DFT results

## ZrSn2Se3S3, nanosheet
WC results
remark: doubtful: it includes the strain energy of another functional's geometry
mixing energy relative to isostructural ZrSn2S6 and ZrSn2Se6 sheets: -5.891 meV atom⁻¹